DFT results

crystal  system  theory  remark  result
amorphous InGaZnO4 bearing 6.9 OH groups per square nanometer  N atom (in C2H7NSi; bonded to 2 C and Si; accepting an H bond from O) of the adsorbed product of the step O-H* + O-SiH(NMe2)2* → (O)2SiH(NMe2)* + HNMe2 (earlier: SiH(NMe2)3 binds at O-H and loses NMe2 as HNMe2), θ = 0.86 nm⁻²  r²SCAN on r²SCAN+rVV10 geometries  one small patch, and a learned potential made the glass; the surface is metastable, as it has a lower form; the product may have lower forms  initial-state Bader charge of N (no core hole) -1.52 e; final-state Bader charge of N, including the core-hole charge -1.33 e; increase in the adsorbate's Bader electron population with the core hole (an overestimate of the charge transfer) 0.18
wurtzite AlN  yttrium–vacancy defect pair (YAl–VAl), net charge -3 e  r2SCAN  -  Bader charge of one N atom 1.9 Å from the defect center (lower value of the 2 types at that distance) -2.31 e; Bader charge on a single N atom at 1.9 Å from the defect centre, the higher of 2 distinct values there -2.23 e; Al Bader charge (mean of 2 atoms, 2.8 Å from defect centre) 2.39 e; N Bader charge (mean of 2 atoms, 2.8 Å from defect centre) -2.29 e; net Bader charge of one aluminum atom located 2.9 Å from the centre of the defect 2.39 e; net Bader charge of one nitrogen atom located 2.9 Å from the centre of the defect -2.33 e